(110) ordered W0.5Mo0.5Ge2 surface in P4/mmm, no. 123, 11.7 Å film
functional: PET-OMAD-S (machine-learned potential)
surface energy γ: 1.64 J/m^2

Cs2GeBr6 in Fm-3m, no. 225
functional: r2SCAN+SOC
remark: doubtful: it includes the strain energy of another functional's geometry
formation energy per atom: -1.42 eV per atom

PbMn2Cl6 in P-31m
functional: DFT (PBEsol)
cell volume per atom: 24.7 Å³/atom

(11-20) SrCa2N2 surface in P-3m1, no. 164, 11.8 Å film
functional: HSE06 hybrid DFT
average nearest-neighbor distance ⟨dNN⟩: 2.374 Å
extent of the slab's atomic coordinates along the surface normal: 10.05 Å
minimum distance between any two atoms: 2.256 Å

(010) La2AlSi surface in Amm2, no. 38, 4.5 Å film
functional: DFT-LDA
work function Φ: 2.90 eV

TiPtAl5 in P4/mmm, no. 123
functional: HSEsol
calculated energy band gap: 0.00 eV

RhPd4Ni4, (100)-cut slab, about 8 Å thick (on the ordered crystal's own axes), with Pt for the outermost Ni
functional: HSE06 hybrid DFT
remark: doubtful
work function Φ: 5.00 eV

(110) ScSbSe surface in P4/nmm, no. 129, 10.7 Å film
functional: SCAN+rVV10
remark: doubtful
work function Φ: 3.72 eV

VBiO3 in Pnma, no. 62
functional: r2SCAN meta-GGA
lattice parameter a: 5.650 Å
lattice parameter b: 7.811 Å
c lattice constant: 5.419 Å
mass density: 8.551 g/cm3
average nearest-neighbor distance ⟨dNN⟩: 2.062 Å
minimum distance between any two atoms: 2.004 Å

(100) CaPt2Ga2 surface in I4/mmm, no. 139, 4.1 Å film
functional: r2SCAN meta-GGA
surface energy γ: 1.12 J/m^2

Zr12In2BiSb in Fm-3, no. 202
functional: r2SCAN meta-GGA
mass density: 7.591 g/cm3
average nearest-neighbor distance ⟨dNN⟩: 2.891 Å
lattice parameter a: 11.31 Å
average nearest-neighbor distance around Bi (CN = 12): 3.235 Å
average nearest-neighbor distance around Sb (CN = 12): 3.104 Å

MoO2 in Fm-3m, (110) surface, 8.7 Å film
functional: HISS
remark: doubtful: it includes the strain energy of another functional's geometry
surface energy γ: 1.93 J/m^2

Pb3Ga3Ge2SbO14 in P321, no. 150, Cu at the Pb position, 1 in 6
functional: r2SCAN meta-GGA
net magnetic moment of the simulation cell (spin only): 1 μB
largest local spin magnetic moment μ_spin: 0.671 μB

(110) Ca2Pd6Sb surface in C2/m, no. 12, 9.7 Å film
functional: DFT-LDA
remark: doubtful: it includes the strain energy of another functional's geometry
surface energy γ: 1.54 J/m^2

Sr2NiRu3Ge4 in C222, no. 21
functional: HSE06 hybrid DFT
average DOS within approximately ±0.4 eV of the Fermi level: 0.362 states/eV per atom

(10-10) β-Po surface, 6.9 Å film
functional: r2SCAN meta-GGA
work function Φ: 4.70 eV